Simulation summary

PtBe$_2$ (P6$_2$22) | r²SCAN | crystal density: 11.31 g cm⁻³ | cohesive energy (E$_{coh}$): 5.06 eV/atom | total DOS at the Fermi energy: 0.18 per eV per atom
Zn$_3$H$_2$Cl$_4$ (Fdd2) | r²SCAN | crystal density: 2.54 g cm⁻³ | cohesive energy (E$_{coh}$): 2.48 eV/atom
CaPm$_2$O$_4$ (Pbam) | r²SCAN | crystal density: 6.29 g cm⁻³
Li3La2N3 (R-3m) | r²SCAN | volume per atom: 13.2 Å³ per atom
HoTh$_2$As$_3$ (I4/mmm) | r²SCAN | volume per atom: 26.3 Å³ per atom
V$_2$O$_3$F (P2$_1$) | r2SCAN+U | net magnetization: 0.50 Bohr magnetons per atom
C14 HfFe2 (P63/mmc) | r²SCAN | net magnetization: 1.23 Bohr magnetons per atom; vs experiment: HfFe2 (MgCu2 type, Fd-3m): saturation moment per atom = 0.973 μB
KVO3 (Ima2) | r2SCAN+rVV10 | crystal density: 2.91 g cm⁻³ | cohesive energy (E$_{coh}$): 5.41 eV/atom; vs experiment: KVO3 (orthorhombic, Pbcm): density = 2.848 g/cm³ (calculated from measured cell, X-ray density)
Hf$_2$Zr$_3$Cu$_3$ (P6$_3$/mcm) | r²SCAN | calculated electronic band gap: 0.00 eV
orthorhombic lithium superoxide | r2SCANh | calculated smallest direct band-gap energy E$_g$,dir: 1.93 eV | crystal density: 2.38 g cm⁻³
Ag$_3$Fe$_5$O$_9$ (Cm) | r²SCAN | crystal density: 6.00 g cm⁻³ | energy relative to competing phases: 84 meV atom⁻¹ | cohesive energy (E$_{coh}$): 4.58 eV/atom
Sr2CoTi2O7 (Cmcm) | r2SCAN+U | enthalpy of formation: -2.93 eV/atom